Calculated properties

RPBE//r2SCAN+rVV10 gives the reaction Ga* + 3 F* + H(Me2amd)(g) → Ga vacancy + GaF2(Me2amd)(g) + HF(g) (Me2amd = N,N'-dimethylacetamidinate) at a top Ga atom (originally bonded to 6 F) on six-coordinated surface site of GaF₃(011̄2) (A = 2.01 nm² per surface cell) (remark: r2SCAN+rVV10 missed its lab check on which materials etch) a ΔE_overall per atom removed of 1.55 eV.

r2SCAN+rVV10 predicts that the reaction Co* + 2 Cl* + 2 CH3OH(g) → Co(OCH3)2(g) + 2 HCl(g) at the added Co atom (originally bonded to 4 Cl) on CoCl2(10-14) with one added CoCl2 unit (1.49 nm² cell) (remark: this method missed its lab check on which materials etch) has a ΔE_overall per atom removed of 2.85 eV.

ωB97M-V//r2SCAN+rVV10 gives the etch reaction 1/2 Y2O3(s) + 3 CH3SH(g) → Y(SCH3)3(g) + 1.5 H2O(g) of Y₂O₃ bulk [Ia-3] (remark: only r2SCAN+rVV10 has a lab check's verdict) a ΔE_overall per atom removed of 4.05 eV.

r2SCAN+rVV10 predicts that the reaction Zn* + 2 F* + PEt3(g) → Zn vacancy + ZnF2(PEt3)(g) at a top Zn atom (originally bonded to 5 F) on (110) surface of ZnF₂ (A = 1.65 nm² per surface cell) (remark: not checked against measurements) has a ΔE_overall per atom removed of 2.75 eV.

RPBE//r2SCAN+rVV10 predicts that the reaction Sc* + 3 F* + 2 pyridine(g) → Sc vacancy + ScF3(py)2(g) (py = pyridine) at a top Sc atom (originally bonded to 6 F) on six-coordinated surface site of ScF₃(100) (A = 1.62 nm² per surface cell) (remark: not checked against measurements; includes a rearrangement of the surface; the vacancy's form may be peculiar to r2SCAN+rVV10) has a ΔE_overall per atom removed of 2.33 eV.

ωB97M-V//r2SCAN+rVV10 predicts that the reaction Mg* + 2 Cl* + 2 PF3(g) → Mg vacancy + MgCl2(PF3)2(g) at a top Mg atom (originally bonded to 5 Cl) on (101̄4) surface of MgCl₂ (A = 1.56 nm² per surface cell) (remark: not checked against measurements) has a ΔE_overall per atom removed of 2.88 eV.

rev-vdW-DF2//r2SCAN+rVV10 predicts that the reaction Hf* + 4 F* + 2 SiH4(g) → Hf vacancy + HfH2F2(g) + 2 SiH3F(g) at a top Hf atom (originally bonded to 6 F; already out on the surface, 6.3 Å from its lattice site) on fluorine-terminated m-HfO₂(1̄11) with a F surface density of 18.3 nm⁻² (reconstructed surface, 1.31 nm² cell) (remark: r2SCAN+rVV10 missed its lab check on which materials etch; the surface has many rebuilt forms, and lower ones may exist; the surface is metastable, as it has a lower form) has a ΔE_overall per atom removed of 4.19 eV.

HSE06-D3(BJ)//r2SCAN+rVV10 predicts that the reaction In* + 3 F* + 2 THF(g) → In vacancy + InF3(THF)2(g) at a top In atom (originally bonded to 6 F) on (011̄2) surface of InF₃ (A = 1.17 nm² per surface cell) (remark: not checked against measurements) has a ΔE_overall per atom removed of 2.71 eV.